crystal; symmetry; method; result
tetragonal Ag2CdSiTe4; I-42m; HSE06; theoretical minimum direct band gap 1.07 eV
tetragonal ordered Ga0.5Al0.5Sb; P-4m2; GW (G₀W₀@HSE06); theoretical band-gap energy 1.33 eV